[SevenNet-0 (machine-learned potential)] ordered GaAs0.5Sb0.5 (Aem2): volume = 26.7 Å³/atom
[GGA-PBEsol] Au5Ti3 (P4/mmm): volume = 16.5 Å³/atom
[HISS] Al5Ru2Ta (I4/mmm): volume = 14.7 Å³/atom
[r²SCAN+SOC] Mo13W2Ta (P4/mmm): volume = 15.8 Å³/atom
[HSE06 hybrid DFT] Al6SbAs5 (R3): volume = 23.8 Å³/atom
[GGA-PBEsol] Al3In2BN6 (R3): volume = 11.5 Å³/atom
[r2SCAN meta-GGA] AgCuBi2O4 (P-6m2): volume = 17.8 Å³/atom
[r2SCAN meta-GGA] Mo6W5Nb (Immm): volume = 15.9 Å³/atom